Simulation summary

- HgPb2ZnS4 (No. 111): GGA-PBEsol lowest optical-branch frequency at the BZ center (negative for an imaginary mode) 29.15 cm^-1
- V3NbY4Si4 (No. 121), on the lattice of Sc4NbV3Si4: AM05 electronic density of states near the Fermi level (within about 0.4 eV) 0.874 states/eV per atom, largest atomic spin magnetic moment 0.010 μ_B